(001)-oriented BaTiO$_3$/BaZrO$_3$ perovskite superlattice, 2 and 2 cation planes in turn, stress-free, space group Pnc2, pseudocubic axes a ≤ b
functional: r2SCAN+rVV10
remark: not checked against measurements; the cell is polar, so this may be a frozen ferroelectric's response
P$_{ionic}$ from formal oxidation states: 17.8 μC/cm²

HI* dissociation into H* and I* on Cl-covered Ru(0001) (6.9 Cl atoms nm⁻²), 1.02 nm² cell
functional: rev-vdW-DF2
iodine-hydrogen distance in the activated complex (bond being broken): 1.72 Å
absolute value of the transition-state imaginary frequency, frozen slab: 538 cm⁻¹
net adsorbate charge at the transition state from Bader analysis: 0.14 e
zero-point energy correction to the forward activation energy: -0.07 eV

the intermediate in the aqueous cleavage of the Ge-H bond of GeH2(SiH3)-H (a cluster model of SiGe) by OH⁻ with N(CH3)4⁺, 3 further explicit waters, etchant at 1 mol/L, its parts already together, direct path with no adduct; at this point: with the bond broken and a new group on the center
functional: B3LYP-D4/C-PCM
Ge–H(leaving group) distance: 3.504 Å
germanium–oxygen distance in the new bond: 1.823 Å
angle between the newly formed bond and the leaving-group bond: 39 degrees

pristine hexagonal-phase La$_2$O$_3$(0001) slab after HCl adsorption at 7.5 per nm², 1.20 nm² cell
functional: r2SCAN+rVV10
remark: a rebuilt layer, which a real surface needn't reach
average Bader charge on added H atoms coordinated to 1 O: 0.57 e
r(H-O), average bond length for added H atoms bonded to 1 O: 0.972 Å